Calculated properties

| crystal | symmetry | functional | electronic DOS in a window of about ±0.2 eV centered on the Fermi energy [states/eV per atom] | average electron speed at the Fermi level [10⁵ m/s] | spin polarization near the Fermi level [%] | largest local magnetic moment (spin contribution) [μB] |
|---|---|---|---|---|---|---|
| InCuNiCo | F-43m, No. 216 | PBEsol | 1.421 | 2.073 | -68.84 | 1.122 |